| Compound | System | Theory | Remark | Initial-state Bader charge of F (no core hole) [e] | Bader charge on F in the core-hole state, including the charge of the hole [e] | Adsorbate Bader electron gain in the core-hole state (overstates charge transfer) |
|---|---|---|---|---|---|---|
| hydroxylated monoclinic HfO2(-111), with 2.3 terminal OH, 2.3 bridging OH and 2.3 H2O per nm² | F atom (bonded to Mo, and to Hf of the surface; accepting an H bond from O; F-Mo 2.01 Å, F-surface Hf 2.40 Å) of intact adsorbed MoF6, coverage 0.76 per nm² | r2SCAN on r2SCAN+rVV10 geometries | a bond of the surface opens | -0.69 | -0.03 | 0.24 |